First-principles data

According to rev-vdW-DF2, Ru(CH3)Cl3 adsorbed on Al-terminated RuAl(100) has a q_ads (Bader) of -2.66 e, a ΔΦ (after minus before adsorption) at one adsorbate per 1.07 nm² of 0.95 eV and a largest harmonic frequency of the adsorbed species of 2934 cm-1.

According to r2SCAN on r2SCAN+rVV10 geometries, an F atom (bonded to C, and to Ru of the surface) of intact adsorbed CH3F on bare Ru(0001) (coverage 0.99 per nm²) has a F Bader charge (ground state) of -0.68 e, a Bader charge on core-ionised F, counting the hole's positive charge of -0.02 e and a change in adsorbate Bader electron population from the ground state to the core-hole state (overestimates electron transfer) of 0.35.

At the r2SCAN+rVV10 on rescaled rev-vdW-DF2 geometries level, interstitial H in the subsurface of Si-terminated CoSi2(111) (H adlayer at 10.1 at./nm² (5 at./cell), most weakly held atom buried at its energetically preferred site no more than 2.58 Å down, rest of the layer still on the surface) (remark: the same calculation in rev-vdW-DF2 missed its lab check on pure metals; the thin clean slab is slightly more stable with its upper planes slid) shows an E − E(H on surface) of 1.35 eV.

At the scalar-relativistic MP2 level, a single gas-phase pair of neutral K and Co atoms (state: lowest found, energy reference: free atoms) (remark: not checked against measurements) shows an interaction energy at a separation of 0.5 Å of 982.3 eV, an interaction energy at a separation of 0.6 Å of 529.4 eV, an interaction energy at a separation of 0.7 Å of 286.2 eV, an interaction energy at a separation of 0.8 Å of 162.7 eV, an interaction energy at a separation of 0.9 Å of 97.00 eV and an interaction energy at a separation of 1 Å of 59.43 eV.

At the optB88-vdW//rev-vdW-DF2 level, the reaction CHCHC* → CHC* + CH* on Al-terminated γ-TiAl(110) (remark: the same calculation in rev-vdW-DF2 missed its lab check) shows an energy barrier for the surface reaction from the adsorbed initial state of 0.45 eV.

According to binary-encounter-Bethe (BEB) theory on Hartree-Fock orbitals with an ωB97M-V threshold, gaseous AlH3(NCMe) (name: (acetonitrile)trihydridoaluminium) (remark: not checked against measurements) has a total electron impact ionisation cross-section at 70 eV of 10.5 Å², a total electron impact ionisation cross-section at 100 eV of 9.94 Å², a total electron impact ionisation cross-section at 200 eV of 7.60 Å², a total electron impact ionisation cross-section at 500 eV of 4.35 Å² and a total electron impact ionisation cross-section at 1000 eV of 2.61 Å².

At the r2SCAN-D4/SMD//B3LYP-D4 level, the aqueous reaction with reactants H2O and Si(OH)(OSiH3)2(NHSiH3) and products SiH3(NH2) and Si(OH)2(OSiH3)2 (un-ionized molecules at 1 M in pure water, without explicit solvation) (remark: checked against only a few measurements) shows a free energy of reaction ΔG_r (T = 25 °C) of -39.0 kJ/mol.

At the HSE06+rVV10 on r2SCAN+rVV10 geometries level, Nb single atom on divacancy-defective freestanding h-BN monolayer (adsorption minimum, periodically repeated 70-atom sheet) shows an energy of the highest occupied state referenced to the atom-side vacuum level of -4.69 eV and a LUMO energy relative to the vacuum level on the atom's side of -2.55 eV.

According to scalar-relativistic Hartree-Fock, a single gas-phase pair of neutral Ge and As atoms (state: lowest found, energy reference: free atoms) (remark: not checked against measurements) has an interaction energy at a separation of 0.25 Å of 10711.1 eV, an interaction energy at a separation of 0.3 Å of 7019.1 eV, an interaction energy at a separation of 0.35 Å of 4635.4 eV, an interaction energy at a separation of 0.4 Å of 3204.6 eV, an interaction energy at a separation of 0.45 Å of 2309.6 eV and an interaction energy at a separation of 0.5 Å of 1682.1 eV.

According to rev-vdW-DF2, the decomposition of surface-bound CF3C(O)CO to surface-bound CC(CF3)O and oxygen adatom on Rh(211) (remark: this method missed its lab check) has an energy barrier for the surface reaction from the adsorbed initial state of 0.70 eV.

According to PBEsol, rock salt AlN with Gd on 16.7% of the cation sites (stress-free, one quasi-random Al40Gd8N48 cell) (remark: the same calculation in r2SCAN+rVV10 missed its lab check) has an energy above the wurtzite phase of 323.5 meV per formula unit.

At the r2SCAN level, the hafnium interstitial in diamond (C) (most stable configuration on the diffusion path) (remark: a rival form or path lies close; this method missed its lab check) shows a lowest eigenvalue of the elastic dipole tensor in charge state 0 (positive for lattice expansion) of 30.6 eV, an intermediate eigenvalue of the elastic dipole tensor in charge state 0 (positive for lattice expansion) of 86.4 eV and a highest principal component of the elastic dipole tensor, P_max (charge state 0, positive for expansion of the host) of 109.2 eV.

At the B2GP-PLYP-D3(BJ)//ωB97X-D3(BJ) level, the gas-phase dissociative electron attachment e⁻ + C2F5CH=CH2 → CH2CHCF2⁻ + CF3 (parent molecule: 3,3,4,4,4-pentafluoro-1-butene) (remark: not checked against measurements) shows a thermodynamic threshold (T = 0 K) of 2.85 eV.

At the r2SCAN molecular dynamics level, the recoil ejection of F from the surface of initially clean W(110) with 4.7 F atoms added per nm² (outward normal impulse on an outermost fluorine atom bound to the surface via 2 tungsten neighbors, recoil energy 5.708 eV, one trajectory in a 0.85 nm² simulation cell at 0 K) (remark: may be off, as the trajectory didn't conserve energy well) shows a highest force resisting the escape of F from the surface of 3.04 eV/Å, a fluorine height increase Δh at peak force of 0.62 Å, an exit angle relative to the surface normal as the fluorine breaks free of 3 °, a lateral KE of the ejected F as it comes clear of 0.00 eV, a kinetic energy of the substrate when F clears the surface of 0.13 eV and a largest slab-atom displacement at the moment the ejected F comes clear of 0.08 Å.

At the ωB97M-V//ωB97X-D3(BJ) level, the formation of the SO2⁺/OH⁻ ion pair in electron collisions with free SO2(OH) molecules (remark: not checked against measurements) shows a thermodynamic threshold (T = 0 K) of 11.78 eV.

According to CCSD(T)//ωB97X-D3(BJ), e + SnH3(SH) → SH + SnH3+ + 2e (dissociative ionization, gas phase) (remark: not checked against measurements) has a thermodynamic threshold (T = 0 K) of 10.71 eV.

At the LAK on r2SCAN geometries level, an In atom (bonded to 5 O at 2.05 to 2.23 Å) in amorphous form of In2O3 (quenched, defect-free, sample ID 3) (remark: such values missed their lab check, which had only other elements; a learned potential made the glass) shows a C_Q(¹¹⁵In) of 118 MHz.

At the optB88-vdW//rev-vdW-DF2 level, Pt3O4 [Pm-3n] (remark: not checked against measurements; open d shells are described poorly without a U) shows a harmonic formation enthalpy at 298 K relative to solid Pt and gaseous O2 at 1 bar of -0.597 eV atom⁻¹.

According to r2SCAN with HSE06 band edges, a substitutional tungsten impurity at the lanthanum site in hexagonal La2O3 (best-case growth conditions for incorporation, μ_W = 0 eV and μ_La = -3.52 eV with the elemental standard states as zero) (remark: not checked against measurements) has a defect formation energy at the valence band maximum (q = -3) of 16.34 eV and a formation energy with the Fermi level at midgap of 0.56 eV.

According to harmonic transition-state theory on r2SCAN+rVV10//rev-vdW-DF2, the reaction Mo(Cp)* + H* → Mo* + CpH* on Si-terminated tetragonal MoSi2(112) (remark: the same calculation in rev-vdW-DF2 missed its lab check on barriers; the saddle is only one stage's, and another may be higher; a much lower path may exist; DFT didn't follow the whole path) has a log10 of the forward rate constant in s⁻¹ at 200 °C, per site at unit coverages of -20.1, a log10 of the forward rate constant in s⁻¹ at 300 °C, per site at unit coverages of -14.4, a log10 of the forward rate constant in s⁻¹ at 400 °C, per site at unit coverages of -10.3 and a log10 k_b (s⁻¹ per site, unit coverages) at 300 °C of 6.8.

At the r2SCAN level, an In atom (with a share of the trapped electrons; neighbours O at 2.19, 2.20, 2.23, 2.24 and 2.28 Å; nearest metal Ga at 2.95 Å; 1.85 Å from the defect) at an O vacancy (charge 0; the missing O was bonded to 3 In and 1 Ga; nearest metals Ga at 1.4 Å, In at 1.9 Å, In at 2.2 Å, In at 2.6 Å and Ga at 3.4 Å) in amorphous form of InGaZnO4 (remark: not checked against measurements; a learned potential made the glass; with the core hole its sign may differ) shows an In 1s binding energy shift without final-state effects, relative to the In average in the defect-free film of 0.31 eV and an initial-state In 1s core-level binding energy shift relative to the same atom in the defect-free structure of 0.43 eV.

According to PBE0-D3(BJ), gaseous YCl3(NMe3) has an electric dipole moment of 5.67 D, an energy of the highest-lying occupied molecular orbital of -8.52 eV, a theoretical ΔE_HOMO-LUMO of 7.76 eV, a zero-point vibrational energy (ZPVE) of 331.1 kJ/mol, an absolute entropy at 298 K (standard state) of 466 J/(mol K) and an ω of the strongest IR band (harmonic) of 359 cm-1.

According to HSE06-D3(BJ)//r2SCAN+rVV10, the etch step (*N)SiF3 + H2O(g) → *NH + SiF3(OH)(g) (H2O breaking the last Si-N back bond; once the site has reacted with 2 HF) on amorphous Si3N4 surface with 4.3 F/nm² and 4.3 NH/nm² (reacting Si initially has nearest neighbors F at 1.57, 1.57 and 1.58 Å and N at 1.68 Å and loses its bond to the one at 1.68 Å, 1.16 nm² cell) (remark: its edge-sharing tetrahedra may be unusually reactive; one patch of a glass that a learned potential made; one site of one small amorphous model; the reference surface relaxed to a lower form; the surface is metastable, as it has a lower form) has a theoretical post-step slab gap (thin slab, incl. surface states, free of gaseous products) of 5.03 eV, a highest occupied eigenvalue of the reacted slab, referenced to the vacuum level, with no gas-phase products present of -6.41 eV and a vacuum-referenced energy of the slab's lowest unoccupied state after reaction and desorption of any volatile product of -1.38 eV.

According to r2SCAN-D4//ωB97X-D3(BJ), the gas-phase dissociative electron attachment e⁻ + YCl2(SH) → YCl(SH) + Cl⁻ (remark: not checked against measurements) has a thermodynamic threshold (T = 0 K) of 1.84 eV.